Computed values

According to DFT-PBEsol, trigonal diniobium carbide in P-3m1 (biaxial ε∥ = +0.8%, (0001) plane) has an εzz (z normal to the (0001) plane) of -0.505 %.
According to DFT-r2SCAN, monoclinic Sr3NiSi2O8 in C2/c has a largest on-site spin moment of 1.730 Bohr magnetons.